Simulation summary

Task: estimate the HISS result for H interstitial (H_i) near the interface, o-HfO2(100) on a-SiO2 (1.5 Å into the amorphous SiO2 from interface 2, bonded to 1 O at charge +1, bonded to 1 Hf + 1 Si at charge -1) (remark: one site in one model; one charge is only metastable; the H stays a proton, with its electrons on the stack's own atoms; the same calculation in HSE06 missed its lab check).
Answer: ε(+1/0) − E_VBM (orthorhombic HfO2) 6.97 eV

Q: What does r2SCAN meta-GGA give for interstitial H near the interface of orthorhombic HfO2(100) on amorphous Al2O3 (0.2 Å into the amorphous Al2O3 from interface 1, bonded to 1 O at charge +1, bonded to 2 Al at charge -1) (remark: one site in one model; a metastable level in HSE06; the H stays a proton, with its electrons on the stack's own atoms; the same calculation in HSE06 missed its lab check)?
A: The ε(+1/0) − E_VBM (orthorhombic HfO2) is 4.57 eV.